Task: estimate the DFT-HSE06 result for the Co-Ni-Pd compound Co2NiPd (P4/nmm) (constrained to the Co2PtPd lattice).
Answer: density of states within about 0.2 eV of the Fermi level 0.451 states/eV per atom, spin polarisation near the Fermi level -49.42 % and largest spin moment on one atom 2.319 μB

Q: What does DFT (LDA) give for WSiC2 (R3m)?
A: The density of states within about 0.2 eV of the Fermi level is 0.395 states/eV per atom and the mean Fermi velocity is 3.462 10⁵ m/s.

Task: estimate the DFT-HSE06 result for Heusler GdAg2In (strained +2.25% in shear between [110] and [001]).
Answer: density of states within about 0.2 eV of the Fermi level 0.278 states/eV per atom, spin polarisation near the Fermi level -15.38 % and largest spin moment on one atom 7.118 μB

Q: What does MS2 give for NbFeBC (P4/nmm) (constrained to the HfFeBC lattice)?
A: The density of states within about 0.2 eV of the Fermi level is 0.274 states/eV per atom, the spin polarisation near the Fermi level is 21.23 % and the largest spin moment on one atom is 1.857 μB.

Q: What does DFT-r2SCAN give for the Y-Hf-Rh compound Y4HfRh5 (P4/mmm) (uniaxial strain ∥ [001]: +1.5%, transverse dimensions constant)?
A: The density of states within about 0.2 eV of the Fermi level is 0.460 states/eV per atom and the uniaxial stress, positive in tension is 3.202 GPa.

Task: estimate the DFT-PBEsol result for Cs2RuCl5Br (I4mm) (-0.75% [100] uniaxial strain).
Answer: density of states within about 0.2 eV of the Fermi level 0.729 states/eV per atom, spin polarisation near the Fermi level -99.99 %, largest spin moment on one atom 1.215 μB, energy relative to the unstrained cell 0.082 meV/atom and uniaxial stress, positive in tension -0.136 GPa

Q: What does DFT-HSE06 give for the Ag-Au-Ni-Sn compound AgAuNiSn (P3m1) (at 10 gigapascals)?
A: The density of states within about 0.2 eV of the Fermi level is 0.269 states/eV per atom.

Task: estimate the DFT-r2SCAN result for TiMoCN (P4/mmm) (constrained to the TiZrCN lattice).
Answer: density of states within about 0.2 eV of the Fermi level 0.616 states/eV per atom and mean Fermi velocity 5.272 10⁵ m/s